DFT results

Task: estimate the DFT-r2SCAN result for Zn2GeSiN4 (space group I-42m, no. 121).
Answer: hole effective mass in the ab plane 1.0 m_e and c-axis hole mass mh,c 19 m_e

Q: What does r2SCAN+U give for Cs2CoPd3F12 (space group P-1, no. 2)?
A: The mh* along [01−1] is 0.96 m_e, the effective mass of holes at 9° to the bc-plane normal is 31 m_e and the hole effective mass mh* at 9° to the [011] axis is 36 m_e.

Task: estimate the DFT-r2SCAN result for K4IrO5 (space group I4, no. 79).
Answer: hole effective mass in the ab plane 38 m_e and c-axis hole mass mh,c 17 m_e

Task: estimate the r2SCAN+U result for ZnCrP2O7 (space group P-1).
Answer: hole effective mass mh* at 5° to the [01−1] axis 18 m_e and valence-band hole effective mass at an angle of 11° to a 38 m_e

Task: estimate the r2SCAN+rVV10 result for Fr5BrF4 (space group C2/m, no. 12).
Answer: effective mass of holes in the b direction 1.2 m_e

Task: estimate the r2SCAN+rVV10 result for BaSr2MgBr8 (space group P2/m, no. 10).
Answer: hole effective mass mh* at 21° to the [101] axis 3.0 m_e, hole effective mass mh* at 23° to the [10−1] axis 13 m_e and effective mass of holes in the b direction 18 m_e

Q: What does r2SCAN+U give for LiTl3Cr2Cl9 (space group P-3m1)?
A: The hole effective mass in the ab plane is 2.9 m_e and the c-axis hole mass mh,c is 2.8 m_e.

Task: estimate the r2SCAN+rVV10 result for C6H15Cl2N (space group P-1, no. 2).
Answer: hole mass along the a-axis 1.1 m_e and hole effective mass at 2° from the b axis 12 m_e

Task: estimate the r2SCAN+rVV10 result for C6H20CuN4O6 (space group P-1, no. 2).
Answer: hole effective mass mh* at 7° to the [101] axis 33 m_e

Task: estimate the r2SCAN+rVV10 result for Tl2HfI2Br4 (space group C2/m, no. 12).
Answer: valence-band hole effective mass at an angle of 15° to a 1.1 m_e, mh* (15° from c*) 1.4 m_e and effective mass of holes in the b direction 3.7 m_e

Task: estimate the DFT-r2SCAN result for Mg2Ga3CrS8 (space group R-3m, no. 166).
Answer: hole effective mass in the ab plane 1.0 m_e and c-axis hole mass mh,c 17 m_e

Task: estimate the r2SCAN+rVV10 result for C13H8Br2ClNO (space group P-1, no. 2).
Answer: hole effective mass mh* at 20° to the [1−10] axis 4.1 m_e, hole effective mass mh* at 9° to the [110] axis 8.7 m_e and mh* (16° from c*) 18 m_e